Tl2PbICl3 [Cm] was studied in HSE06, where its formation energy equals -1.0 eV/atom.

TiNbPtAl3 [Amm2] was studied in PBEsol, where its formation energy equals -0.6 eV/atom.

WNb3SSe7 [P3m1] was studied in LDA (remark: doubtful: it includes the strain energy of another functional's geometry), where its formation energy equals -0.8 eV/atom.

Within r2SCAN+rVV10, Fe6MnPdB4 [Amm2] is found to have a formation energy of -0.2 eV/atom.

InGa2AlP4 [C2/m] was studied in MACE-MPA-0 (machine-learned potential), where its formation energy equals -0.1 eV/atom.

Within PBEsol, Cu3NCl2I [Pm] is found to have a formation energy of -0.1 eV/atom.

MgAgSn2 [P4/mmm] was studied in r2SCAN+rVV10 (remark: doubtful: it includes the strain energy of another functional's geometry), where its formation energy equals 0.0 eV/atom.

Y3Fe2Hg [P4/mmm] was studied in HSE06 (remark: not the ground state; doubtful), where its formation energy equals -0.2 eV/atom.

In2BiSe [R-3m] was studied in HSE06, where its formation energy equals -0.2 eV/atom.

Within HSE06, Mo2W3N5 [P-6m2] (remark: doubtful: it includes the strain energy of another functional's geometry) is found to have a formation energy of -0.1 eV/atom.

Zr2ZnAl [Cmmm] was studied in PBEsol, where its formation energy equals -0.4 eV/atom.

Within PBEsol, WVC2 [P31m] is found to have a formation energy of 0.0 eV/atom.